Calculated properties

r²SCAN run on OsO2 (P42/mnm) finished: G-modulus = 109 GPa, Young's modulus of elasticity = 292 GPa, Poisson ratio (ν) = 0.34, density = 11.6 g/cm³, bulk modulus −V(∂P/∂V) = 304 GPa, universal anisotropy index A^U = 4.7 [observed: density = 11.44 g/cm³ (rutile, X-ray density)]
r2SCAN+rVV10 run on Sb2 Se2 Te1 (R3̄m, #166) finished: G-modulus = 21.1 GPa, Young's modulus of elasticity = 52.4 GPa, Poisson ratio (ν) = 0.24, density = 6.07 g/cm³, bulk modulus −V(∂P/∂V) = 30.9 GPa, universal anisotropy index A^U = 1.4
r²SCAN run on Ge2 Pt7 Ti1 (I4/mmm, #139) finished: G-modulus = 72.5 GPa, Young's modulus of elasticity = 195 GPa, Poisson ratio (ν) = 0.35, density = 16.2 g/cm³, bulk modulus −V(∂P/∂V) = 213 GPa, universal anisotropy index A^U = 0.70
r²SCAN run on Sr2PdAu3Zn4 (P-4m2) finished: G-modulus = 12.7 GPa, Young's modulus of elasticity = 36.1 GPa, Poisson ratio (ν) = 0.42, density = 9.05 g/cm³, bulk modulus −V(∂P/∂V) = 75.9 GPa, universal anisotropy index A^U = 2.8
r2SCAN+U run on alpha-BaV₂(P₂O₇)₂ finished: G-modulus = 46.7 GPa, Young's modulus of elasticity = 111 GPa, Poisson ratio (ν) = 0.19, density = 3.68 g/cm³, bulk modulus −V(∂P/∂V) = 56.7 GPa, universal anisotropy index A^U = 0.87
r²SCAN run on Mg4 Sr5 (C2/m, #12) finished: G-modulus = 6.5 GPa, Young's modulus of elasticity = 17.2 GPa, Poisson ratio (ν) = 0.33, density = 2.36 g/cm³, bulk modulus −V(∂P/∂V) = 15.4 GPa, universal anisotropy index A^U = 4.0
r²SCAN run on As3 La2 Mn1 Pd4 (P4̄m2, #115) finished: G-modulus = 32.2 GPa, Young's modulus of elasticity = 87.9 GPa, Poisson ratio (ν) = 0.37, density = 8.32 g/cm³, bulk modulus −V(∂P/∂V) = 109 GPa, universal anisotropy index A^U = 0.78
r²SCAN run on La1 N1 Ru1 Si1 (P4/nmm, #129) finished: G-modulus = 67.4 GPa, Young's modulus of elasticity = 177 GPa, Poisson ratio (ν) = 0.31, density = 7.04 g/cm³, bulk modulus −V(∂P/∂V) = 156 GPa, universal anisotropy index A^U = 0.22